We ran B3LYP-D4/C-PCM on the second transition state in the aqueous cleavage of the Zr-O bond of Zr(OH)F2-OZr(OH)3 (a cluster model of ZrO2) by H2O2 (keeping its O-O bond) (3 further explicit waters, etchant at 1 mol/L, a path on which the metal first binds the new group; at this point: H transfer) and found that its length of the Zr–O bond to the leaving group is 1.954 Å and its imaginary frequency magnitude is 479 cm-1.
We ran B3LYP-D4/C-PCM on the third intermediate in the aqueous cleavage of the Zr-O bond of ZrF3-OSi(OH)3 (a cluster model of a silicate of Zr) by HF2⁻ (3 further explicit waters, etchant at 1 mol/L, a path on which the metal first binds the new group; at this point: with the bond whole and a new group other than water on the metal) and found that its length of the Zr–O bond to the leaving group is 2.300 Å.